{"formula": "Mo1 S12 W3", "sg": "No. 75", "xc": "TPSS", "remark": "doubtful: it includes the strain energy of another functional's geometry", "energy of formation [eV per atom]": -0.24}